compound; space group; case; functional; result
monoclinic Ca2Ag3TaO6; C2/m, no. 12; evaluated at temperature T = 600 K; r²SCAN; "frequency ω at which the normalized cumulative κL reaches 50% 61 cm-1; frequency ω at which the normalized cumulative κL reaches 90% 218 cm-1"
monoclinic Cs2H6TeO6Cl2; P2_1/c, no. 14; n-type carriers; r2SCAN + SOC; "Seebeck coefficient S at T = 600 K and doping concentration 1e+18 cm⁻³ -566 uV/K; Seebeck coefficient S at T = 600 K and doping concentration 1e+19 cm⁻³ -369 uV/K; Seebeck coefficient S at T = 600 K and doping concentration 1e+20 cm⁻³ -181 uV/K; Seebeck coefficient S at T = 600 K and doping concentration 1e+21 cm⁻³ -34 uV/K"
triclinic BiNiO3; P-1, no. 2; -; r2SCAN+U; "rms displacement of Bi along the a axis at 298 K 0.067 Å; root mean square displacement (RMSD) of Bi along the crystallographic b axis at 298 K 0.068 Å; root-mean-square displacement of bismuth along the c axis at 298 K 0.073 Å; rms displacement of Ni along the a axis at 298 K 0.068 Å; root mean square displacement (RMSD) of Ni along the crystallographic b axis at 298 K 0.074 Å; root-mean-square displacement of nickel along the c axis at 298 K 0.070 Å"
ullmannite-type IrSbSe; -; evaluated at temperature T = 300 K; r²SCAN; "Λ_median of heat-carrying phonons 140 nm; thermal-conductivity-weighted median phonon group velocity 2.6 km/s; thermal-conductivity-weighted median phonon lifetime 38 ps"
orthorhombic Ta2O5; Pbam, no. 55; n-type carriers; HSE06 + SOC; "Seebeck coefficient S at T = 900 K and doping concentration 1e+18 cm⁻³ -679 uV/K; Seebeck coefficient S at T = 900 K and doping concentration 1e+19 cm⁻³ -481 uV/K; Seebeck coefficient S at T = 900 K and doping concentration 1e+20 cm⁻³ -288 uV/K; Seebeck coefficient S at T = 900 K and doping concentration 1e+21 cm⁻³ -125 uV/K"
orthorhombic Al5As3Se3; Pmm2, no. 25; -; r²SCAN; low-frequency dielectric constant 9.1
hexagonal Mg2Ni; P6222; -; r²SCAN; "unscreened plasma energy ħω_pl 4.1 eV; Fermi velocity vF (rms) 0.49 ×10⁶ m/s; Fermi-level density of states g(EF) summed over spin 0.47 per eV per atom; electron–phonon coupling constant λ 0.27; λtr 0.28; phonon energy at 50% of the integrated transport EPC strength λtr 14 meV"
hexagonal K2Si4O9; P6_3/m, no. 176; -; r²SCAN; "Froehlich coupling parameter of the electron polaron 2.45; electron polaron stabilization energy 176 meV; polaron effective mass m*p (electron) 0.76 m0; valence-band Fröhlich constant 6.13; mean energy of the longitudinal polar phonons 69 meV"